| Compound | System | Functional | Average QTAIM atomic charge of Ce [e] | Average QTAIM atomic charge of Hf [e] | Average QTAIM atomic charge of O [e] |
|---|---|---|---|---|---|
| polar orthorhombic HfO2 with Ce substituting for 6.25% of the cations | (111) layer biaxially strained by +3%, one Hf30Ce2O64 quasirandom cell, no configurational averaging | r2SCAN+rVV10 | 2.42 | 2.73 | -1.36 |